Relaxed structures from a DFT study of interstitial H in amorphous In-Sn oxide (In:Sn = 5:1)

They can include metastable forms and reference structures, such as a clean host or a free molecule. Learned potentials proposed many of the starting structures, and made any amorphous part.

A periodic cell (HIn50O95Sn10, charge +1), relaxed in r2SCAN:
156
Lattice="12.6684 0 0 0 12.6684 0 0 0 12.6684" pbc="T T T"
O 3.482 6.731 0.059
Sn 10.117 11.119 0.087
In 7.877 3.913 0.187
O 6.656 5.63 0.182
In 7.605 7.53 0.353
In 3.08 11.729 0.514
O 3.569 9.606 0.627
O 6.554 12.612 0.628
O 9.153 9.338 0.691
In 1.607 5.785 0.813
O 12.234 4.857 0.947
In 4.742 5.028 1.04
O 11.677 8.101 1.172
O 6.092 8.829 1.175
O 1.129 1.73 1.312
In 7.161 10.655 1.258
In 5.348 1.397 1.434
O 9.133 6.578 1.459
O 10.609 1.238 1.623
O 6.016 3.397 1.611
In 0.603 9.597 1.584
O 11.486 10.783 1.596
In 12.437 0.134 1.668
O 1.721 7.732 1.704
O 8.942 11.645 1.7
O 2.829 4.4 1.757
O 1.546 11.512 1.932
In 10.622 3.306 1.995
In 4.009 8.04 1.971
In 11.248 6.343 2.101
O 4.021 0.01 2.248
O 8.524 2.878 2.204
In 1.311 3.346 2.6
In 8.788 0.719 2.725
O 4.88 6.325 2.68
In 10.236 9.35 2.698
O 0.589 5.619 3.177
O 6.692 1.277 3.293
O 10.27 4.935 3.301
O 8.257 8.746 3.3
O 6.551 11.055 3.264
Sn 7.006 3.339 3.502
In 2.422 0.055 3.595
O 12.111 3 3.583
In 8.684 6.675 3.605
O 0.257 9.223 3.628
O 0.257 0.179 3.806
In 1.251 7.458 3.937
O 10.647 7.536 3.932
O 7.263 5.283 4.012
O 3.208 8.166 4.004
O 2.026 2.225 4.209
O 10.633 10.736 4.151
O 5.21 3.647 4.33
Sn 6.981 9.601 4.532
In 5.693 12.521 4.5
In 11.938 4.88 4.665
In 5.178 5.823 4.68
In 0.033 10.921 4.746
O 9.146 0.296 4.779
O 6.013 7.948 5.023
O 2.156 11.084 5.069
O 3.885 0.586 5.175
In 0.062 1.739 5.219
O 8.195 3.082 5.212
In 3.656 2.79 5.314
In 3.83 9.171 5.642
O 5.38 10.596 5.606
O 0.224 6.724 5.699
O 3.38 4.99 5.891
Sn 9.876 11.25 5.875
O 8.575 6.988 5.983
O 8.042 10.352 6.064
O 0.357 3.774 6.23
O 10.553 5.177 6.199
In 10.702 7.485 6.172
O 11.779 12.14 6.203
O 6.712 0.361 6.337
Sn 8.629 1.463 6.337
In 8.342 4.875 6.333
O 10.714 2.165 6.591
O 6.244 5.402 6.641
O 10.863 9.578 6.652
In 2.783 12.008 6.826
O 4.39 7.514 6.926
O 1.341 0.997 6.953
In 1.554 5.585 6.952
In 6.638 7.511 7.088
O 4.086 2.608 7.348
O 2.992 9.83 7.444
O 9.425 12.553 7.438
In 6.439 11.123 7.487
Sn 11.372 3.884 7.628
O 7.561 2.393 7.794
In 4.59 4.739 7.803
In 11.837 0.65 7.915
In 5.687 1.381 7.963
O 4.416 12.261 8.077
In 1.893 2.549 8.321
O 1.79 7.229 8.285
O 6.18 9.252 8.342
O 9.508 4.369 8.412
O 10.799 7.452 8.434
O 12.572 5.286 8.515
O 2.556 4.503 8.582
Sn 3.557 8.206 8.579
O 12.447 2.492 8.686
In 10.957 9.65 8.76
H 1.806 10.693 8.805
O 7.525 6.89 8.9
O 9.013 10.221 9.116
O 1.632 11.612 9.089
O 7.216 12.283 9.164
O 11.326 11.865 9.323
O 5.789 3.828 9.374
O 4.378 6.374 9.381
Sn 0.028 7.118 9.39
O 0.113 9.127 9.536
Sn 9.215 12.231 9.48
In 9.407 6.179 9.626
In 8.11 3.078 9.668
O 9.633 1.58 9.817
O 5.29 1.036 10.031
In 7.577 8.921 9.966
O 2.841 2.022 10.093
In 3.39 12.529 10.055
O 3.554 9.072 10.352
In 2.82 5.4 10.528
In 6.194 5.827 10.544
O 8.148 4.844 10.771
O 11.292 6.273 10.871
In 0.193 11.211 10.864
Sn 4.958 2.732 10.978
O 1.284 6.817 10.999
O 8.891 7.649 11.137
O 6.229 7.81 11.243
In 6.585 12.458 11.245
O 10.946 9.99 11.279
O 12.322 2.407 11.437
O 6.969 2.447 11.547
O 9.017 12.375 11.538
In 12.003 4.403 11.584
O 4.511 4.577 11.574
O 7.027 10.379 11.553
O 4.497 11.556 11.552
O 1.856 12.582 11.639
In 10.496 1.5 11.805
O 1.545 4.296 11.787
In 5.123 9.488 11.813
In 2.318 8.388 11.905
In 1.72 2.081 11.99
In 10.63 8.102 12.088
O 1.028 9.905 12.237
O 11.675 12.442 12.255
O 3.994 1.889 12.545
O 9.966 3.467 12.553

A periodic cell (HIn50O95Sn10, charge +1), relaxed in HSE06:
156
Lattice="12.6684 0 0 0 12.6684 0 0 0 12.6684" pbc="T T T"
O 3.463 6.705 0.109
Sn 10.095 11.179 0.111
In 7.894 3.891 0.192
O 6.688 5.604 0.213
In 7.598 7.523 0.357
In 3.046 11.695 0.484
O 3.591 9.591 0.616
O 6.463 12.558 0.575
O 9.136 9.398 0.708
O 12.224 4.897 0.933
In 1.603 5.794 0.914
In 4.759 5.032 1.058
O 1.106 1.728 1.25
O 11.641 8.142 1.17
O 6.109 8.828 1.167
In 7.147 10.663 1.263
In 5.338 1.375 1.415
O 9.138 6.629 1.475
O 5.994 3.369 1.625
In 0.563 9.629 1.563
O 11.46 10.825 1.606
In 12.435 0.151 1.689
O 1.714 7.799 1.656
O 8.888 11.729 1.666
O 10.652 1.259 1.794
O 2.843 4.423 1.825
O 1.526 11.518 1.93
In 10.646 3.317 2.001
In 3.992 8.044 1.981
In 11.25 6.375 2.091
O 3.969 0.02 2.181
O 8.528 2.898 2.212
In 1.388 3.26 2.563
O 4.86 6.335 2.703
In 10.223 9.353 2.704
In 8.834 0.742 2.781
O 0.552 5.77 3.119
O 6.706 1.26 3.281
O 10.304 4.942 3.28
O 8.258 8.733 3.333
O 6.53 11.026 3.273
Sn 7.01 3.321 3.494
In 2.457 0.009 3.6
O 12.216 3.072 3.565
In 8.694 6.663 3.596
O 0.229 9.271 3.611
O 0.286 0.225 3.825
O 10.633 7.537 3.946
O 7.276 5.269 3.991
In 1.233 7.54 3.957
O 3.183 8.233 4.002
O 10.611 10.748 4.147
O 2.105 2.207 4.192
O 5.233 3.637 4.338
Sn 6.982 9.589 4.542
In 5.749 12.513 4.524
In 11.981 4.93 4.631
In 5.21 5.786 4.681
In 0.016 10.969 4.72
O 9.123 0.288 4.817
O 5.989 7.959 5.055
O 2.119 11.121 5.079
O 3.932 0.563 5.152
In 0.177 1.806 5.202
O 8.166 3.066 5.232
In 3.708 2.762 5.325
O 5.395 10.588 5.622
O 0.252 6.711 5.689
In 3.914 9.101 5.672
O 3.394 4.971 5.909
Sn 9.868 11.239 5.878
O 8.559 6.959 5.992
O 8.041 10.361 6.048
O 0.353 3.782 6.205
O 10.567 5.17 6.158
In 10.671 7.463 6.173
O 11.76 12.07 6.237
In 8.348 4.861 6.326
O 6.717 0.35 6.361
Sn 8.626 1.461 6.365
O 10.67 2.169 6.598
O 6.247 5.387 6.643
O 10.804 9.542 6.645
In 2.791 11.984 6.819
O 1.366 1.009 6.924
In 1.559 5.564 6.951
O 4.41 7.485 6.984
In 6.646 7.482 7.111
O 4.114 2.607 7.349
O 3.02 9.793 7.432
O 9.42 12.538 7.449
In 6.458 11.109 7.484
Sn 11.357 3.887 7.592
O 7.548 2.361 7.819
In 4.583 4.732 7.813
In 11.786 0.652 7.874
In 5.678 1.359 7.972
O 4.395 12.265 8.081
O 1.75 7.228 8.245
In 1.871 2.541 8.319
O 6.256 9.243 8.318
O 9.496 4.384 8.373
O 10.79 7.431 8.421
O 12.554 5.273 8.491
O 12.429 2.479 8.619
O 2.543 4.485 8.593
Sn 3.503 8.164 8.593
In 10.961 9.644 8.723
H 1.807 10.677 8.814
O 7.528 6.873 8.922
O 1.63 11.592 9.091
O 9.047 10.205 9.162
O 7.216 12.25 9.163
O 11.326 11.88 9.322
O 5.79 3.845 9.391
O 4.354 6.344 9.393
Sn 0.013 7.097 9.377
Sn 9.212 12.213 9.488
In 9.412 6.176 9.632
O 0.058 9.092 9.557
In 8.111 3.087 9.659
O 9.616 1.576 9.792
O 5.29 1.047 10.035
In 7.582 8.906 9.97
In 3.366 12.537 10.043
O 2.809 1.993 10.067
O 3.541 8.991 10.37
In 6.201 5.813 10.543
In 2.83 5.378 10.56
O 8.169 4.838 10.766
O 11.299 6.284 10.862
In 0.169 11.234 10.882
Sn 5.003 2.74 10.997
O 1.304 6.81 10.951
O 8.901 7.655 11.149
In 6.535 12.395 11.209
O 6.237 7.778 11.252
O 10.965 10.053 11.34
O 12.337 2.469 11.365
O 6.985 2.473 11.546
O 6.993 10.346 11.517
O 4.448 11.517 11.501
O 9.007 12.38 11.52
In 12.062 4.452 11.588
O 4.537 4.578 11.591
O 1.833 12.587 11.631
In 10.528 1.54 11.713
O 1.574 4.306 11.842
In 5.111 9.454 11.801
In 1.717 2.08 11.949
In 2.293 8.36 11.94
In 10.612 8.166 12.086
O 1.057 9.934 12.23
O 11.642 12.512 12.281
O 4 1.91 12.521
O 9.971 3.416 12.576

A periodic cell (HIn50O95Sn10, charge -1), relaxed in r2SCAN:
156
Lattice="12.6684 0 0 0 12.6684 0 0 0 12.6684" pbc="T T T"
Sn 10.01 11.191 0.133
In 7.845 3.839 0.207
O 6.633 5.593 0.233
O 3.507 6.739 0.195
In 7.523 7.522 0.429
In 3.033 11.707 0.39
O 3.569 9.609 0.576
O 6.395 12.638 0.61
O 9.036 9.42 0.771
O 12.121 4.885 0.874
In 1.519 5.774 0.865
O 0.814 1.851 1.103
In 4.689 5.025 1.091
O 6.065 8.843 1.249
O 11.559 8.211 1.296
In 7.061 10.724 1.256
O 9.145 6.624 1.478
In 5.126 1.364 1.563
O 5.908 3.344 1.648
O 1.636 7.805 1.608
In 0.531 9.666 1.583
O 11.396 10.854 1.644
In 12.39 0.166 1.728
O 8.836 11.787 1.661
O 1.497 11.588 1.847
O 10.647 1.301 1.929
O 2.766 4.502 1.858
In 4.039 8.047 1.949
In 10.715 3.353 1.959
In 11.258 6.369 2.125
O 8.512 2.971 2.164
O 4.106 12.309 2.172
In 1.489 3.105 2.575
O 4.875 6.328 2.732
In 8.793 0.797 2.78
In 10.225 9.37 2.772
O 0.473 5.813 3.125
O 6.714 1.264 3.286
O 3.033 1.982 3.28
O 10.33 4.906 3.332
O 6.682 11.023 3.323
O 8.278 8.683 3.373
Sn 6.984 3.337 3.487
In 8.723 6.62 3.644
O 0.213 9.325 3.619
In 2.543 12.597 3.563
O 12.385 3.081 3.702
O 0.345 0.267 3.821
O 7.233 5.296 3.935
In 1.224 7.577 3.903
O 3.178 8.274 3.925
O 10.64 7.542 4.015
O 10.673 10.761 4.249
O 5.282 3.569 4.476
In 5.825 12.477 4.526
Sn 7.007 9.541 4.582
In 11.996 4.952 4.723
In 5.19 5.712 4.687
O 9.247 0.323 4.796
In 0.078 11.013 4.765
O 5.949 7.927 5.101
O 2.162 11.071 5.06
O 4.011 0.422 5.216
In 3.597 2.62 5.221
O 8.197 3.111 5.173
In 12.434 1.669 5.351
O 5.416 10.531 5.629
O 0.303 6.864 5.701
In 3.978 8.96 5.652
O 3.406 4.941 5.787
O 1.749 1.88 6.004
O 8.534 6.985 6.024
Sn 9.9 11.277 5.959
O 8.092 10.308 6.088
In 10.682 7.503 6.218
O 6.829 0.325 6.316
Sn 8.683 1.517 6.32
O 10.576 5.271 6.265
O 11.95 12.28 6.303
O 10.63 2.39 6.395
O 0.307 4.141 6.444
In 8.412 4.837 6.408
O 6.286 5.36 6.66
In 3.118 11.811 6.742
In 1.709 5.681 6.819
O 10.878 9.625 6.768
O 4.286 7.308 6.996
In 6.642 7.424 7.147
O 4.233 2.587 7.296
O 3.044 9.697 7.382
O 9.389 12.573 7.411
In 6.541 11.056 7.519
Sn 11.389 3.814 7.715
O 7.556 2.437 7.75
In 4.62 4.682 7.78
In 5.761 1.304 7.917
In 2.056 2.468 8.06
O 4.678 12.081 8.079
O 2.069 0.247 8.231
In 12.579 0.107 8.252
O 12.595 2.179 8.283
O 6.182 9.169 8.325
O 9.464 4.359 8.417
O 1.633 7.131 8.352
O 2.539 4.495 8.455
O 10.757 7.353 8.453
Sn 3.433 8.11 8.616
In 10.843 9.565 8.886
O 7.485 6.828 8.985
O 8.904 10.214 9.12
O 12.282 4.955 9.207
O 7.201 12.341 9.162
H 0.838 11.314 9.322
O 5.789 3.89 9.439
O 4.287 6.332 9.447
O 11.15 11.792 9.384
Sn 9.178 12.286 9.437
Sn 12.588 6.996 9.528
In 8.002 3.106 9.666
In 9.373 6.145 9.72
O 12.609 8.968 9.717
O 9.536 1.639 9.77
In 3.367 12.642 9.922
O 5.243 1.079 9.985
In 7.511 8.893 10.009
O 2.899 2.276 10.101
O 3.438 9.014 10.36
In 2.727 5.235 10.463
In 6.122 5.807 10.616
O 8.137 4.819 10.846
Sn 4.858 2.725 11.008
In 0.072 11.131 10.971
O 12.291 2.417 11.113
O 11.178 6.41 11.06
O 1.28 6.727 11.069
O 8.786 7.668 11.205
In 6.532 12.509 11.24
O 6.142 7.802 11.296
O 10.856 10.006 11.396
O 4.415 11.559 11.395
O 6.895 2.428 11.545
In 12.002 4.422 11.456
O 6.948 10.403 11.544
O 8.964 12.418 11.509
O 1.825 12.597 11.473
In 10.506 1.528 11.647
O 4.44 4.569 11.626
In 5.044 9.519 11.735
In 1.628 2.075 11.857
O 1.505 4.267 11.857
In 2.279 8.315 11.985
In 10.494 8.126 12.216
O 1.049 9.917 12.276
O 11.595 12.499 12.306
O 9.972 3.375 12.537
O 3.892 1.823 12.571

A periodic cell (HIn50O95Sn10, charge -1), relaxed in HSE06:
156
Lattice="12.6684 0 0 0 12.6684 0 0 0 12.6684" pbc="T T T"
In 7.831 3.809 0.212
O 6.641 5.557 0.24
Sn 10.004 11.232 0.151
O 3.502 6.718 0.256
In 7.509 7.489 0.41
In 2.988 11.643 0.372
O 3.613 9.569 0.567
O 6.359 12.574 0.559
O 12.094 4.909 0.844
O 9.022 9.48 0.775
In 1.516 5.763 0.923
O 0.827 1.86 1.109
In 4.683 4.995 1.096
O 11.501 8.245 1.299
O 6.106 8.809 1.274
In 7.076 10.704 1.257
In 5.152 1.328 1.514
O 9.125 6.656 1.496
O 1.571 7.826 1.522
In 0.489 9.686 1.561
O 8.809 11.857 1.641
In 12.394 0.193 1.743
O 5.897 3.316 1.669
O 11.381 10.892 1.658
In 10.699 3.37 1.946
O 2.762 4.478 1.874
In 4.114 8.029 1.946
O 1.474 11.586 1.858
O 10.692 1.338 2.073
In 11.246 6.39 2.1
O 4.057 12.334 2.108
O 8.5 2.967 2.19
In 1.508 3.073 2.594
In 8.822 0.814 2.82
O 4.883 6.287 2.75
In 10.218 9.38 2.778
O 0.464 5.874 3.071
O 6.719 1.242 3.281
O 3.019 1.968 3.335
O 10.357 4.92 3.304
O 6.641 10.997 3.317
O 8.295 8.696 3.405
Sn 6.978 3.311 3.5
In 8.716 6.628 3.628
O 0.224 9.349 3.601
In 2.557 12.585 3.554
O 12.44 3.13 3.737
O 0.361 0.295 3.831
In 1.234 7.612 3.875
O 3.189 8.295 3.886
O 7.27 5.267 3.972
O 10.627 7.538 4.028
O 10.674 10.76 4.257
O 5.292 3.55 4.495
In 5.852 12.471 4.542
Sn 7.006 9.541 4.589
In 12.018 5 4.702
In 5.214 5.68 4.699
In 0.075 11.044 4.737
O 9.226 0.312 4.826
O 5.961 7.926 5.098
O 2.144 11.102 5.065
O 4.028 0.394 5.213
In 3.616 2.586 5.248
O 8.179 3.084 5.204
In 12.458 1.702 5.348
O 0.372 6.834 5.646
In 3.993 8.94 5.636
O 5.418 10.515 5.631
O 3.439 4.938 5.818
O 1.755 1.911 6.038
O 8.514 6.982 6.033
Sn 9.897 11.278 5.958
O 8.088 10.328 6.073
O 10.574 5.284 6.232
In 10.622 7.504 6.216
O 6.828 0.318 6.33
O 11.949 12.277 6.3
Sn 8.69 1.507 6.35
O 10.637 2.38 6.402
O 0.285 4.16 6.442
In 8.413 4.843 6.37
O 6.288 5.357 6.671
In 3.115 11.798 6.747
In 1.719 5.656 6.805
O 10.843 9.614 6.758
O 4.307 7.333 7
In 6.633 7.415 7.157
O 4.242 2.572 7.311
O 3.05 9.681 7.36
O 9.389 12.555 7.421
In 6.524 11.051 7.509
Sn 11.383 3.826 7.696
O 7.558 2.386 7.787
In 4.619 4.665 7.781
In 5.757 1.285 7.927
In 2.048 2.466 8.08
O 4.671 12.08 8.075
In 12.565 0.124 8.238
O 2.055 0.233 8.232
O 12.588 2.191 8.292
O 1.61 7.131 8.306
O 6.235 9.17 8.313
O 9.467 4.363 8.386
O 10.759 7.352 8.436
O 2.534 4.487 8.463
Sn 3.395 8.09 8.598
In 10.866 9.576 8.856
O 7.497 6.832 8.99
O 12.256 4.972 9.198
O 8.946 10.191 9.175
O 7.204 12.296 9.162
O 5.787 3.889 9.435
O 4.283 6.318 9.417
H 0.838 11.34 9.364
O 11.155 11.8 9.375
Sn 9.177 12.262 9.447
Sn 12.586 7.004 9.506
In 8.009 3.106 9.666
In 9.379 6.145 9.71
O 12.588 8.963 9.72
O 9.522 1.622 9.771
In 3.342 -0.001 9.931
O 5.243 1.069 9.994
In 7.518 8.876 10.007
O 2.901 2.271 10.103
O 3.417 8.936 10.361
In 2.743 5.246 10.463
In 6.128 5.793 10.6
O 8.149 4.819 10.825
Sn 4.872 2.732 10.998
O 11.184 6.444 11.045
O 1.298 6.736 11.017
In 0.068 11.164 10.995
O 12.302 2.473 11.138
O 8.783 7.665 11.223
In 6.492 12.439 11.203
O 6.138 7.772 11.294
In 12.065 4.478 11.434
O 4.362 11.523 11.358
O 6.886 2.455 11.538
O 10.903 10.046 11.458
O 6.904 10.359 11.512
O 8.957 12.391 11.493
O 1.823 12.637 11.496
In 10.524 1.558 11.601
O 4.453 4.578 11.612
In 5.018 9.488 11.682
In 1.644 2.1 11.875
O 1.531 4.295 11.87
In 2.26 8.292 12.026
In 10.481 8.168 12.199
O 1.12 9.982 12.281
O 11.571 12.552 12.327
O 3.916 1.874 12.562
O 9.924 3.32 12.57

A periodic cell (In50O95Sn10), relaxed in r2SCAN:
155
Lattice="12.6684 0 0 0 12.6684 0 0 0 12.6684" pbc="T T T"
Sn 10.006 11.198 0.145
In 7.833 3.842 0.224
O 6.638 5.593 0.232
O 3.522 6.732 0.171
In 7.525 7.521 0.414
In 3.017 11.703 0.37
O 3.595 9.616 0.579
O 6.42 12.616 0.59
O 12.14 4.899 0.835
O 9.037 9.433 0.774
In 1.532 5.793 0.862
O 0.902 1.78 1.077
In 4.699 5.025 1.083
O 6.078 8.844 1.241
O 11.574 8.213 1.286
In 7.077 10.718 1.28
In 5.176 1.352 1.516
O 9.15 6.639 1.471
O 1.673 7.818 1.604
In 0.544 9.658 1.581
O 11.412 10.85 1.627
In 12.392 0.161 1.718
O 5.912 3.338 1.652
O 8.841 11.805 1.669
O 2.778 4.499 1.824
O 1.504 11.572 1.834
O 10.661 1.316 1.937
In 10.687 3.37 1.953
In 4.06 8.052 1.954
In 11.266 6.37 2.103
O 4.084 12.367 2.141
O 8.506 2.967 2.199
In 1.477 3.121 2.511
O 4.872 6.319 2.736
In 8.805 0.807 2.798
In 10.244 9.364 2.769
O 0.492 5.829 3.096
O 6.715 1.259 3.295
O 10.341 4.922 3.325
O 6.668 11.036 3.332
O 2.917 2.014 3.392
O 8.289 8.701 3.375
Sn 6.979 3.328 3.518
In 8.72 6.631 3.634
O 0.193 9.307 3.611
In 2.545 12.601 3.552
O 12.386 3.101 3.662
O 0.35 0.261 3.792
In 1.248 7.583 3.901
O 3.193 8.292 3.924
O 7.245 5.291 3.963
O 10.647 7.538 4.002
O 10.657 10.796 4.207
O 5.277 3.558 4.505
Sn 7.024 9.558 4.592
In 5.824 12.493 4.555
In 12.023 4.976 4.697
In 5.191 5.712 4.696
In 0.065 11.006 4.739
O 9.237 0.341 4.825
O 2.145 11.067 5.044
O 5.964 7.944 5.096
O 3.994 0.417 5.224
O 8.222 3.114 5.202
In 12.456 1.692 5.265
In 3.572 2.613 5.271
In 3.972 9.014 5.645
O 5.44 10.548 5.64
O 0.32 6.861 5.695
O 3.411 4.933 5.818
Sn 9.893 11.294 5.928
O 8.557 7 6.02
O 1.722 1.724 6.144
O 8.1 10.332 6.106
In 10.705 7.521 6.19
O 11.909 12.309 6.224
O 10.604 5.286 6.252
O 6.843 0.337 6.35
Sn 8.719 1.533 6.361
O 10.695 2.366 6.443
O 0.347 4.12 6.392
In 8.413 4.865 6.398
O 6.289 5.376 6.669
O 10.919 9.65 6.702
In 1.713 5.686 6.845
In 2.967 11.879 6.764
O 4.3 7.349 6.978
In 6.644 7.447 7.138
O 4.203 2.581 7.327
O 3.057 9.742 7.384
In 6.484 11.083 7.52
O 9.5 12.587 7.452
Sn 11.417 3.898 7.692
O 7.585 2.437 7.782
In 4.622 4.69 7.787
In 5.768 1.333 7.929
In 12.37 0.357 8.109
In 2.045 2.469 8.124
O 4.583 12.151 8.062
O 1.668 7.174 8.347
O 6.191 9.196 8.339
O 1.8 0.008 8.372
O 12.594 2.347 8.43
O 9.493 4.389 8.415
O 10.827 7.424 8.444
O 2.547 4.502 8.491
Sn 3.471 8.156 8.602
In 10.92 9.604 8.806
O 7.531 6.869 8.96
O 8.999 10.238 9.136
O 7.232 12.319 9.149
O 12.319 5.059 9.165
O 5.798 3.876 9.426
O 4.324 6.355 9.428
O 11.371 11.79 9.4
Sn 12.639 7.105 9.522
Sn 9.222 12.268 9.457
In 8.049 3.111 9.681
In 9.406 6.175 9.71
O 0.054 9.136 9.655
O 9.594 1.616 9.764
In 3.36 12.606 9.896
O 5.27 1.065 9.985
In 7.544 8.912 9.996
O 2.895 2.175 10.075
O 3.465 9.031 10.359
In 2.771 5.303 10.478
In 6.15 5.812 10.599
O 8.151 4.84 10.83
Sn 4.881 2.715 10.996
O 11.216 6.48 11.03
In 0.037 11.127 11.017
O 1.287 6.769 11.068
O 12.277 2.465 11.173
O 8.795 7.676 11.201
In 6.545 12.494 11.22
O 6.163 7.803 11.285
In 12.077 4.492 11.397
O 10.855 10.017 11.396
O 4.404 11.568 11.402
O 1.736 12.51 11.37
O 6.916 2.431 11.544
O 6.964 10.401 11.515
O 8.975 12.413 11.499
O 4.465 4.558 11.612
In 10.499 1.562 11.683
In 5.07 9.522 11.736
In 1.617 2.061 11.816
O 1.545 4.275 11.819
In 2.32 8.331 11.992
In 10.485 8.141 12.226
O 1.065 9.911 12.267
O 11.572 12.523 12.317
O 3.892 1.799 12.538
O 9.926 3.385 12.561

A periodic cell (HIn50O95Sn10, charge +1), relaxed in r2SCAN:
156
Lattice="12.6684 0 0 0 12.6684 0 0 0 12.6684" pbc="T T T"
Sn 10.132 11.009 0.048
In 7.846 3.878 0.186
O 6.656 5.627 0.201
In 7.641 7.518 0.344
In 3.022 11.666 0.464
O 3.64 9.578 0.618
O 6.615 12.653 0.639
O 9.315 9.198 0.69
O 12.154 7.695 0.825
In 1.512 5.842 0.929
O 12.176 4.684 1.048
In 4.697 5.021 1.04
O 6.132 8.815 1.192
O 1.135 1.618 1.281
In 7.085 10.687 1.283
In 5.315 1.382 1.432
O 9.166 6.56 1.442
O 10.593 1.195 1.63
O 5.981 3.388 1.614
In 0.619 9.507 1.604
O 11.489 10.625 1.585
In 12.417 0.05 1.689
O 8.956 11.508 1.743
O 2.778 4.426 1.788
O 1.915 7.779 1.82
In 10.59 3.309 2.008
O 1.538 11.452 1.951
In 11.238 6.371 2.106
In 4.082 8.121 2.071
O 8.503 2.862 2.201
O 3.996 12.628 2.182
In 1.258 3.283 2.505
In 8.76 0.678 2.69
O 4.853 6.332 2.661
In 10.094 9.496 2.777
O 0.548 5.717 3.14
O 6.676 1.265 3.284
O 10.248 4.971 3.332
O 8.184 8.767 3.283
O 6.477 11.042 3.29
In 2.426 0.093 3.55
Sn 6.98 3.339 3.5
O 12.092 2.996 3.557
In 8.675 6.696 3.597
O 0.323 9.229 3.675
O 0.28 0.149 3.819
O 10.626 7.642 3.839
O 7.248 5.296 3.973
In 1.319 7.466 3.986
O 2.031 2.227 4.11
O 3.289 8.152 4.126
O 10.696 10.835 4.186
O 5.194 3.661 4.349
In 5.715 12.537 4.547
In 11.933 4.884 4.646
Sn 6.934 9.592 4.566
In 5.19 5.845 4.673
O 9.162 0.319 4.755
In 0.08 10.915 4.798
O 6.088 7.88 5.026
O 3.881 0.602 5.125
In 12.61 1.733 5.218
O 8.15 3.111 5.209
O 2.223 11.044 5.204
In 3.591 2.818 5.287
O 0.205 6.751 5.686
In 3.695 9.339 5.707
O 5.374 10.579 5.665
O 3.39 5.022 5.91
Sn 9.91 11.304 5.91
O 8.612 7.015 5.957
O 8.07 10.37 6.03
In 10.731 7.501 6.149
O 0.357 3.817 6.174
O 10.563 5.217 6.205
O 6.745 0.372 6.337
Sn 8.7 1.513 6.317
In 8.364 4.902 6.319
O 11.872 12.203 6.261
O 10.698 2.265 6.429
O 10.907 9.611 6.645
O 1.461 1.246 6.731
O 6.243 5.441 6.651
In 1.537 5.559 6.929
In 2.79 12.229 6.853
O 4.42 7.744 6.956
In 6.659 7.544 7.101
O 4.096 2.591 7.324
O 9.391 12.563 7.418
In 6.531 11.152 7.508
Sn 11.385 3.836 7.593
O 2.818 9.826 7.657
O 7.603 2.395 7.788
In 4.616 4.697 7.806
H 1.868 9.789 7.871
In 5.733 1.391 7.96
O 4.496 12.218 8.03
In 12.451 0.406 8.076
O 1.775 7.271 8.157
In 1.951 2.61 8.334
O 9.536 4.344 8.411
O 10.824 7.474 8.435
O 6.29 9.289 8.368
O 12.582 5.271 8.456
O 12.505 2.434 8.613
O 2.587 4.556 8.61
Sn 3.558 8.075 8.673
In 10.971 9.648 8.774
O 1.616 12.157 8.777
O 7.555 6.876 8.896
O 9.046 10.26 9.128
O 7.267 12.324 9.197
Sn 0.044 7.11 9.325
O 5.801 3.786 9.365
O 4.41 6.328 9.388
O 0.203 9.176 9.426
O 11.37 11.834 9.359
Sn 9.28 12.284 9.457
In 9.43 6.143 9.615
In 8.122 3.062 9.675
O 9.631 1.592 9.889
O 5.264 1.008 10.007
In 7.642 8.922 9.982
In 3.369 12.534 9.988
O 2.88 2.117 10.132
O 3.578 9.036 10.376
In 2.825 5.366 10.639
In 6.224 5.81 10.556
O 8.148 4.826 10.778
O 11.307 6.189 10.819
O 1.32 6.858 10.857
In 0.216 11.141 10.86
Sn 4.933 2.699 10.966
O 8.934 7.628 11.125
O 6.264 7.808 11.241
In 6.602 12.47 11.243
O 11.019 9.887 11.255
O 12.312 2.354 11.418
O 6.95 2.405 11.54
O 4.495 11.554 11.517
O 9.073 12.317 11.547
In 11.967 4.351 11.645
O 4.562 4.549 11.581
O 7.065 10.384 11.611
O 1.842 12.533 11.552
In 5.152 9.494 11.788
In 10.503 1.44 11.863
O 1.483 4.309 11.857
In 2.329 8.346 11.926
In 1.7 2.057 11.97
In 10.708 7.989 12.079
O 1.137 9.937 12.273
O 11.689 12.351 12.299
O 3.971 1.876 12.549
O 9.937 3.421 12.554
O 3.352 6.611 12.613
